Within r2SCAN+U, Sr8Ni8O23 (space group P1) is found to have a heat of formation of -1.88 eV atom⁻¹.
Within r²SCAN, LiMnVO4 (space group Cmcm) is found to have a heat of formation of -2.44 eV atom⁻¹.
Within r²SCAN, PdPtBe2 (space group I4/mmm) is found to have a heat of formation of -0.69 eV atom⁻¹.
Within r²SCAN, Li2BaMg2Si2 (space group R-3m) is found to have a heat of formation of -0.37 eV atom⁻¹.
Co3Al (space group Fm-3m) was studied in r²SCAN, where its heat of formation equals -0.23 eV atom⁻¹.
NbTe2 (space group R-3m) was studied in r2SCAN+rVV10, where its heat of formation equals -0.51 eV atom⁻¹.
B4O5S (space group P21/m) was studied in r2SCAN+rVV10, where its heat of formation equals -2.13 eV atom⁻¹.
Within r²SCAN, BaRu2O6 (space group F222) is found to have a heat of formation of -1.60 eV atom⁻¹.
Within r²SCAN, NaMn2AsS (space group P3m1) is found to have a heat of formation of -0.83 eV atom⁻¹.
Within r²SCAN, Nb2Co3Ni (space group P63/mmc) (NM calculation) is found to have a heat of formation of -0.02 eV atom⁻¹.
FeCr2Cl6 (space group Pnnm) was studied in r2SCAN+U, where its heat of formation equals -1.28 eV atom⁻¹.
Nb2Ir5Pd (space group P4/mmm) was studied in r²SCAN, where its heat of formation equals -0.59 eV atom⁻¹.
Ta2ZnAl3 (space group P63/mmc) was studied in r²SCAN, where its heat of formation equals -0.31 eV atom⁻¹.
NaRhGeO4 (space group Pmmn) was studied in r²SCAN, where its heat of formation equals -1.57 eV atom⁻¹.
Ta3V2Ge3B (space group P63/mcm) was studied in PBE, where its heat of formation equals -0.52 eV atom⁻¹.
NaSnF3 (space group R3m) was studied in r²SCAN, where its heat of formation equals -2.64 eV atom⁻¹.